Calculated properties

Q: What does r²SCAN give for an O atom (bonded to 1 In and 2 Ga; 3.21 Å from the defect) at interstitial H (charge -1; as a hydroxyl; nearest metals Ga at 2.6 Å, In at 2.7 Å, In at 2.7 Å, Zn at 2.8 Å and Zn at 2.8 Å) in amorphous In-Ga-Zn oxide (In:Ga:Zn = 3:1:2) (remark: not checked against measurements; a learned potential made the glass; metals trap two of the electrons, and in HSE06 such forms are almost never as stable as charge +1; includes a lasting rearrangement of the glass; without the cell's charged background, about 0.2 eV higher per unit of positive charge; with the core hole its sign may differ)?
A: The initial-state O 1s binding-energy shift (relative to its element's mean in the defect-free film) is 0.67 eV and the initial-state O 1s binding-energy shift (relative to the same atom without the defect) is -0.07 eV.

Q: What does r²SCAN give for an O atom (bonded to 2 In and 2 Zn; 2.88 Å from the defect) at an O vacancy (charge 0; the missing O was bonded to 3 In; nearest metals In at 1.9 Å, In at 2.0 Å, In at 2.5 Å, Zn at 3.0 Å and Zn at 3.1 Å) in amorphous indium zinc oxide with an atomic In:Zn ratio of 2:1 (remark: not checked against measurements; a learned potential made the glass; with the core hole its sign may differ)?
A: The initial-state O 1s binding-energy shift (relative to its element's mean in the defect-free film) is 0.35 eV and the initial-state O 1s binding-energy shift (relative to the same atom without the defect) is 0.21 eV.

Task: estimate the r²SCAN result for an O atom (bonded to 1 In, 1 Ga and 2 Zn; 3.96 Å from the defect) at an O vacancy with one H 2.3 Å away (charge -1; as H on metal; the missing O was bonded to 3 In and 1 Ga; the metals nearest to the vacant site are In at 1.9 Å, In at 1.9 Å, Ga at 2.1 Å, In at 2.6 Å and Ga at 3.6 Å) in a-InGaZnO4 (remark: not checked against measurements; a learned potential made the glass; it may ionize in a larger cell; metals trap two of the electrons, and in HSE06 such forms are almost never as stable as charge +1; without the cell's charged background, about 0.2 eV higher per unit of positive charge; with the core hole its sign may differ).
Answer: initial-state O 1s binding-energy shift (relative to its element's mean in the defect-free film) -0.23 eV and initial-state O 1s binding-energy shift (relative to the same atom without the defect) 0.04 eV

Q: What does r²SCAN give for an O atom (bonded to 3 In; to 4 In without the defect; 2.67 Å from the defect) at interstitial H (charge -1; as a hydroxyl; nearest metals In at 2.3 Å, In at 2.4 Å, In at 2.7 Å, In at 2.9 Å and In at 2.9 Å) in amorphous indium gallium oxide with an atomic In:Ga ratio of 3:1 (remark: not checked against measurements; a learned potential made the glass; metals trap two of the electrons, and in HSE06 such forms are almost never as stable as charge +1; without the cell's charged background, about 0.2 eV higher per unit of positive charge; with the core hole its sign may differ)?
A: The initial-state O 1s binding-energy shift (relative to its element's mean in the defect-free film) is -0.36 eV and the initial-state O 1s binding-energy shift (relative to the same atom without the defect) is -0.37 eV.

Q: What does r²SCAN give for an O atom (bonded to 2 In and 1 Zn; 3.17 Å from the defect) at an O vacancy holding one H (charge +1; as H on metal; the missing O was bonded to 1 Ga and 2 Zn; nearest metals Ga at 1.9 Å, Zn at 1.9 Å, Zn at 2.5 Å, Ga at 3.3 Å and Zn at 3.4 Å) in amorphous oxide with a metal composition of In:Ga:Zn = 1:1:2 (remark: not checked against measurements; a learned potential made the glass; without the cell's charged background, about 0.2 eV higher per unit of positive charge; with the core hole its sign may differ)?
A: The initial-state O 1s binding-energy shift (relative to its element's mean in the defect-free film) is -0.72 eV and the initial-state O 1s binding-energy shift (relative to the same atom without the defect) is 0.05 eV.

Task: estimate the r²SCAN result for an O atom (bonded to 1 Ga and 2 Zn; 2.90 Å from the defect) at an O vacancy (charge 0; the missing O was bonded to 1 Ga and 3 Zn; nearest metals Zn at 1.4 Å, Ga at 1.6 Å, Zn at 2.4 Å, Zn at 2.6 Å and Zn at 3.3 Å) in amorphous oxide with a metal composition of In:Ga:Zn = 1:3:6 (remark: not checked against measurements; a learned potential made the glass; includes a lasting rearrangement of the glass; with the core hole its sign may differ).
Answer: initial-state O 1s binding-energy shift (relative to its element's mean in the defect-free film) -0.52 eV and initial-state O 1s binding-energy shift (relative to the same atom without the defect) -0.26 eV

Q: What does r²SCAN give for an O atom (bonded to 2 In and 1 Ga; 2.94 Å from the defect) at an O vacancy holding one H (charge -1; as H on metal; the missing O was bonded to 2 In and 1 Ga; nearest metals Ga at 1.6 Å, In at 2.4 Å, In at 2.5 Å, Ga at 3.2 Å and Ga at 3.4 Å) in amorphous indium gallium oxide with an atomic In:Ga ratio of 1:2 (remark: not checked against measurements; a learned potential made the glass; metals trap two of the electrons, and in HSE06 such forms are almost never as stable as charge +1; includes a lasting rearrangement of the glass; without the cell's charged background, about 0.2 eV higher per unit of positive charge; with the core hole its sign may differ)?
A: The initial-state O 1s binding-energy shift (relative to its element's mean in the defect-free film) is -0.10 eV and the initial-state O 1s binding-energy shift (relative to the same atom without the defect) is 0.17 eV.

Q: What does r²SCAN give for an O atom (bonded to 3 In and 1 Zn; 2.88 Å from the defect) at interstitial H (charge -1; as a hydroxyl; nearest metals In at 2.5 Å, In at 2.5 Å, In at 2.7 Å, Zn at 2.8 Å and In at 2.9 Å) in amorphous indium zinc oxide with an atomic In:Zn ratio of 1:1 (remark: not checked against measurements; a learned potential made the glass; it may ionize in a larger cell; metals trap two of the electrons, and in HSE06 such forms are almost never as stable as charge +1; without the cell's charged background, about 0.2 eV higher per unit of positive charge; with the core hole its sign may differ)?
A: The initial-state O 1s binding-energy shift (relative to its element's mean in the defect-free film) is 0.07 eV and the initial-state O 1s binding-energy shift (relative to the same atom without the defect) is 0.06 eV.